polar o-ZrO2 with 6.25% of the cations replaced by Sr, placed by filling adjacent cation planes normal to its b axis in turn, and 3.12% of the O sites vacant for compensation, stress-free, Zr30Sr2O62 cell, lowest unconstrained path found for polarization reversal in 32 formula units / DFT (LDA) (remark: not checked against measurements) / switching barrier Eb: 49.6 meV per formula unit
gas-phase reaction NH3 + SiH(NH2)3 → H2 + Si(NH2)4, second reactant: a molecular model of a hydride on nitride; surface modeled: silicon nitride / PBE0-D3(BJ)//ωB97X-D3(BJ) (remark: not checked against measurements) / enthalpy barrier at 298 K with respect to the free reactants on the singlet potential energy surface: 120.4 kJ mol⁻¹
WSi2, step running along the [3-31] direction on the (110) facet, C11b structure, unreconstructed, one layer high, from the vicinal (4 3 -3) surface with terraces 7.9 Å wide / LDA on rescaled PBEsol geometries (remark: the same calculation in r2SCAN+rVV10 missed its lab check) / energy to form one repeat length of step edge: 1098 meV / E_step per unit length: 140.4 meV/Å
polar Pca2₁ HfO2 containing Mg on 3.12% of cation sites together with compensating O-site vacancies on 1.56% of O sites, (111) film at 0% biaxial strain, one quasi-random Hf31MgO63 cell, uniform polarization reversal through the tetragonal structure / r2SCAN+rVV10 (remark: the tetragonal structure is distorted) / mean anion–cation relative displacement: 0.541 angstrom / path-averaged effective charge of an anion: -1.95 e
gaseous IrF4⁻, triplet, anion of: iridium tetrafluoride / PBE0-D3(BJ)//ωB97X-D3(BJ) (remark: the singlet is spin-contaminated, so the true gap is probably about twice this) / singlet–triplet electronic energy gap (ES − ET): 0.36 eV
indium gallium oxide (amorphous, 3 In per 1 Ga), O atom (bonded to 4 In at 2.10 to 2.45 Å), defect-free, quenched sample 4 / DFT (r2SCAN) (remark: such values missed their lab check; a learned potential made the glass) / ¹⁷O quadrupolar coupling constant C_Q: 4.56 MHz / EFG tensor asymmetry: 0.60
Ga dangling bond (backed by three N) with Ge in place of the Ga near the interface of SiO2 on the polar faces of GaN, 0.7 Å into the GaN from interface 1, the Ga face, (0001), of GaN against SiO2 / TASK (remark: one site in one model; shallow levels aren't counted) / stable defect charge at EF − EV = 0, with EV that of GaN: 2 e / equilibrium charge state with EF at the conduction band edge of GaN: 0.00 e
the reaction SiH3N(C(CH3)(NCH3))(CH3)* → Me-amd* + SiH3* on Cu(111), Me-amd: N,N'-dimethylacetamidinate / harmonic transition-state theory on rev-vdW-DF2 (remark: this method missed its lab check on barriers; it probably has a faster way to split) / log10(kf/s⁻¹) at 200 °C: 8.1 / log10(kf/s⁻¹) at 300 °C: 8.9 / log10(kf/s⁻¹) at 400 °C: 9.4 / log10 of the backward rate constant in site⁻¹ s⁻¹ at 300 °C and unit coverages: 6.0 / log₁₀ of the surface reaction probability per collision from the gas phase at 300 °C: -2.8
amorphous TiO2 with 4.1×10¹⁴ OH/cm², reaction [C5H13O2Si]* + Ru(tmm)(CO)3 → [C5H13O2Si]Ru(tmm)(CO)2* + CO (Ru(tmm)(CO)3 = tricarbonyl(trimethylenemethane)ruthenium) at a full inhibitor layer of trimethoxy(propyl)silane (bound by Si(nPr)(OMe)3 + H* → SiC5H13O2* + CH4O; 2.0 per nm²), 1.46 nm² cell, gas at 10 Pa / transition-state theory on ωB97M-V//r2SCAN+rVV10 (remark: not checked against measurements; an unconfirmed saddle; one patch of a glass that a learned potential made; with estimated vibrations) / Arrhenius parameter Ea for the rate constant from the adsorbed state at 250 °C: 1.55 eV / log10(k/s⁻¹) from the adsorbed state at 250 °C: -2.2 / log10 kr (reverse reaction, kr in s⁻¹) at 250 °C: 8.0 / log10 of the fraction of impinging molecules that react at 250 °C: -13.9
4H-SiC (P63mc), interstitial Fe / r2SCAN with HSE06 band edges (remark: a lower state may be missing) / highest stable charge q: 2 e / lower end of the stable charge-state range: -2 e
gallium zinc oxide (amorphous, 1 Ga per 2 Zn), Zn atom (bonded to 4 O at 1.94 to 2.02 Å) (the 3rd highest in coupling of 3 such), defect-free, quenched sample 2 / HSE06 on r2SCAN geometries (remark: such values missed their lab check; a learned potential made the glass) / electric quadrupole interaction constant C_Q(⁶⁷Zn): -19.3 MHz
amorphous HfO2 with 6.7×10¹⁴ OH/cm², reaction Hf(OtBu)4 → Hf(OtBu)3* + OtBu* (Hf(OtBu)4 = tetrakis(tert-butoxo)hafnium), 2.39 nm² cell, gas at 10 Pa / transition-state theory on ωB97M-V//r2SCAN+rVV10 (remark: r2SCAN+rVV10 missed its lab check on sticking probabilities; a higher saddle may lie on the way; an approximate top, which may be no true saddle; one patch of a glass that a learned potential made; with estimated vibrations) / log10(k/s⁻¹) from the adsorbed state at 250 °C: 3.5
Li interstitial in a-SiBCN with 8% H, Fermi level at mid-gap / DD-PBE0 on r2SCAN geometries (remark: not checked against measurements; the glass is a bond-switching model; the guest binds to a flaw of the glass in some cells) / equilibrium charge state: 1 e
amorphous In-Ga oxide (In:Ga = 1:2), O atom (bonded to 3 In and 1 Ga; 2.86 Å from the defect) at an O vacancy holding one H (charge -1; as H on metal; the missing O was bonded to 2 In and 1 Ga; nearest metals Ga at 1.5 Å, In at 2.0 Å, In at 2.4 Å, Ga at 3.0 Å and Ga at 3.4 Å) / HSE06 on r2SCAN geometries (remark: such values missed their lab check; a learned potential made the glass; metals trap two of the electrons, and in HSE06 such forms are almost never as stable as charge +1) / ¹⁷O quadrupolar coupling constant C_Q: 1.92 MHz
Sn at the coincidence-lattice interface between Cu(111) and Si-terminated 3C-SiC(111), substituting on the most open Cu site, one solute atom per 0.72 nm², matched at 13:9 surface cells, rotated by 13.9°, SiC strained by -1.4% and -1.4% / DFT (r2SCAN) (remark: not checked against measurements; an idealized interface, with no sites tried inside the SiC) / energy change on moving the solute from a substitutional site in bulk Cu to the segregation site: 0.13 eV
gaseous IrCl(PF3)2, name: chlorobis(trifluorophosphine)iridium / ωB97M-V without VV10//ωB97X-D3(BJ) (remark: not checked against measurements) / isotropic static electronic polarizability: 14.6 Å3
Rh(acac)3 adsorbed on Al/Rh-terminated RhAl(110), acac: acetylacetonate / optB88-vdW//rev-vdW-DF2 (remark: the same calculation in rev-vdW-DF2 missed its lab check) / adsorption energy E_ads (negative = bound): -1.27 eV / ΔEf [Rh(s), CH4(g), H2O(g), H2(g) reference]: 14.86 eV
c-In2O3, In-site Ag, C2-symmetric In site, neutral / r2SCAN + T-matrix and Boltzmann transport (remark: this method missed its lab check; the change in the bonds probably reaches beyond the atoms calculated) / critical defect density nc for a 10% loss of lattice thermal conductivity (LTC) at 300 K: 2.1e+20 cm^-3
gas-phase reaction VO(NMe2)3 → VO(NMe2)2 + NMe2 / a collision-limit estimate on CCSD(T)//PBE0-D3(BJ) (remark: not checked against measurements) / log10 of an upper bound on the high-pressure rate constant in s⁻¹ at 200 °C: -12.8 / log10 of an upper bound on the high-pressure rate constant in s⁻¹ at 300 °C: -7.1 / log10 of an upper bound on the high-pressure rate constant in s⁻¹ at 400 °C: -3.1
AlP (F-43m), (112) APB, after sliding sideways from the ideal structure, mean of two inequivalent boundaries / HSE06 on r2SCAN geometries (remark: not checked against measurements; the cell has little or no gap; the two boundaries charge each other, so it depends on their spacing) / planar fault energy: 1471 mJ/m²
K–Mn pair (neutral atoms, isolated), lowest electronic state found / scalar-relativistic r2SCAN / energy spacing of the two most stable electronic configurations identified at an interatomic distance of 1.5 Å: 0.20 eV / energy spacing of the two most stable electronic configurations identified at an interatomic distance of 1.6 Å: 0.13 eV / energy spacing of the two most stable electronic configurations identified at an interatomic distance of 1.8 Å: 0.44 eV / energy spacing of the two most stable electronic configurations identified at an interatomic distance of 2 Å: 0.55 eV / energy spacing of the two most stable electronic configurations identified at an interatomic distance of 2.2 Å: 0.46 eV / energy spacing of the two most stable electronic configurations identified at an interatomic distance of 2.4 Å: 0.37 eV
a shorted capacitor of polar (Pca21) Hf0.5Zr0.5O2 (001) between Mo(110) electrodes, 8 cation planes thick, ordered alloy, bcc Mo strained to fit the film, abrupt single-domain model, polarization counted from cubic fluorite, with 1/2 F added for each outermost cation at its top interface, polarized toward the top interface / r2SCAN+rVV10 (remark: not checked against measurements; includes any change in the interface's reconstruction) / energy change from the stoichiometric interface (relative to F2 at 0 K, uncorrected): -4.56 eV per F added
pristine NiSi(010) in the Pnma setting with b as the smallest lattice parameter, surface Ni atom (bonded to 4 Si, and to Cl of the adsorbate; 0.2 Å above the adsorbate-free surface's top heavy atom) beside intact adsorbed SnCl4, coverage 0.89 per nm² / PBEsol ΔSCF on r2SCAN+rVV10 geometries (remark: its lab check passed, but had no case like this; the thin slab distorts; the surface is metastable, as it has a lower form; partly dissociated, with a bond stretched by over 18%; its calibration, in a metal, may not carry over; at best metastable, as a reacted form is lower) / Ni 2p3/2 binding energy (referenced to the Fermi level, calibrated to one measured line): 852.88 eV
PtSi (Pnma), P interstitial / LAK + defect scattering theory (remark: not checked against measurements; the crystal distorts easily, so it may depend on the cell; another form has nearly the same energy) / average residual resistivity per at.% over crystal directions, dilute limit: 46.9 μΩ cm per at.%